Calculated properties

Within DFT-HSE06, cubic ordered CsMg0.5Cd0.5F3 in Fm-3m is found to have a theoretical electronic band gap of 7.2 eV.

Within DFT-r2SCAN, ThTc4Ge2 in Pnnm is found to have a theoretical electronic band gap of 0.0 eV.

Within DFT-r2SCAN, rhombohedral MgHfAs2 in R-3m is found to have a theoretical electronic band gap of 0.0 eV.

Within r²SCAN+rVV10, orthorhombic ordered Hf0.5Zr0.5Se2 in Pmc2_1 is found to have a theoretical electronic band gap of 0.8 eV.

When GaAs (F-43m) is measured, the band gap is 1.42 eV (300 K, bulk). Within DFT-HSE06, wurtzite gallium arsenide in P6_3mc is found to have a theoretical electronic band gap of 1.4 eV.

monoclinic Li17In21O40 in Cm was studied in DFT-HSE06, where its theoretical electronic band gap equals 3.1 eV.

monoclinic Li4Ca3Ge2N6 in C2/m was studied in DFT-HSE06, where its theoretical electronic band gap equals 3.9 eV.

tetragonal TlPr4Te3 in I4/mmm was studied in r²SCAN+rVV10 (remark: 4f levels left out), where its theoretical electronic band gap equals 0.0 eV.